InGaZnO4 (amorphous, low density, 5.53 g/cm³), O atom (neighbours Ga at 1.96 Å (which has 5 O), Zn at 1.96 Å (4 O), In at 2.17 Å (5 O), In at 2.22 Å (5 O); 2.54 Å from the defect) at interstitial H (charge -1; as H on metal; nearest metals In at 1.9 Å, In at 2.0 Å, Zn at 2.2 Å, Ga at 3.2 Å and Zn at 3.3 Å) by r²SCAN ΔSCF (remark: not checked against measurements; a learned potential made the glass; usually not the lowest form at this charge; without the cell's charged background, about 0.2 eV higher per unit of positive charge) -> core-level O 1s binding-energy shift (relative to its element's mean in the defect-free film) -0.10 eV